Computed values

Crystal  Space group  Theory  Result
Cs4TlSbCl12  I41/amd  r²SCAN+rVV10  dE_g/dP -103 meV/GPa; computed band-gap deformation potential dE_g/d ln V 1.53 eV; bulk modulus B 14.8 GPa
Ba6Bi3P  P21/c  r²SCAN+rVV10  dE_g/dP 24.9 meV/GPa; computed band-gap deformation potential dE_g/d ln V -0.60 eV; computed rate of change of the minimum vertical gap with the natural logarithm of volume -0.48 eV; bulk modulus B 24.0 GPa
NaSiBO4  P6_3  r²SCAN  dE_g/dP 71.0 meV/GPa; computed band-gap deformation potential dE_g/d ln V -6.55 eV; computed rate of change of the minimum vertical gap with the natural logarithm of volume -6.55 eV; bulk modulus B 92.3 GPa
Ca2LuNbO6  P2_1/c  r²SCAN  dE_g/dP 0.6 meV/GPa; computed band-gap deformation potential dE_g/d ln V -0.09 eV; computed rate of change of the minimum vertical gap with the natural logarithm of volume -0.09 eV; bulk modulus B 157 GPa